DFT results

We ran r²SCAN ΔSCF on r²SCAN+rVV10 geometries on a C atom (in C6H16O4V; bonded to 3 H and C; one of 4 alike) of the adsorbed product of the step O-VO(OiPr)2* + H2O → O-V(OH)2(OiPr)2* (earlier: VO(OiPr)3 binds at O-H and loses OiPr as iPrOH) on α-cristobalite SiO2(101) with 4.9 Q³ silanols/nm² (coverage 0.61 per nm²) (remark: not checked against measurements; the product may have lower forms) and found that its core-level C 1s binding-energy shift (relative to C bonded to 3 H and C in gaseous VO(OiPr)3) is -0.17 eV, its initial-state part of the C 1s shift (relative to C bonded to 3 H and C in gaseous VO(OiPr)3) is 0.51 eV and its final-state (screening) part of the C 1s shift (relative to C bonded to 3 H and C in gaseous VO(OiPr)3) is -0.68 eV.